Calculated properties

Formula & Space group & Functional & Result \\
\hline
HfCrSi2C4 & P3m1 & SevenNet-0 (machine-learned potential) & minimum optical phonon frequency ω$_{min}$ at the Γ point (imaginary modes negative) 73.27 cm^-1 \\
SnSi3O8 & Cmmm & BLYP & theoretical band gap E$_{g}$ 3.46 eV \\
MoVSi & P4/nmm, no. 129 & GGA-PBEsol & mean atomic volume 13.6 A^3/atom \\
Ti2SiPTe2 & P-4m2 & r2SCAN+D3(BJ) & E$_{form}$ -0.82 eV atom⁻¹ \\